Within PET-OMat-S (machine-learned potential), Ta$_{3}$Cu$_{2}$ (space group I4/mmm) is found to have a lowest optical phonon at the zone centre (negative if imaginary) of 91.60 cm⁻¹.
ScGaN$_{2}$ (space group P3m1) (uniaxially strained by -4.5% along [1$\bar{1}$00]) was studied in PET-MAD-S 1.6 (machine-learned potential), where its lowest optical phonon at the zone centre (negative if imaginary) equals 137.7 cm⁻¹.